Calculated properties

Formula & Case & Functional & Minimum Ti–OH bond distance [angstrom] & Greatest titanium–oxygen distance to coordinated OH⁻ [angstrom] & Ti–OH₂ distance [angstrom] \\
\hline
aqueous species Ti(OH)4(H2O)⁻ & trigonal bipyramidal, doublet & B3LYP-D4/C-PCM with no outer waters & 1.944 & 1.984 & 2.277 \\